Calculated properties

## CsInBiSb in C2/m, temperature: 300, doping: 20
r2SCAN with spin-orbit coupling results
conductivity mass with 10²⁰ electrons per cm³ at 300 K: 0.32 mₑ
peak power factor with electrons at 300 K for 10 fs: 12.2 μW/(cm K²)
peak power factor with electrons at 300 K for 10 fs along the best axis: 34.3 μW/(cm K²)
conductivity mass with 10²⁰ holes per cm³ at 300 K: 0.70 mₑ
peak power factor with holes at 300 K for 10 fs: 4.8 μW/(cm K²)
peak power factor with holes at 300 K for 10 fs along the best axis: 12.1 μW/(cm K²)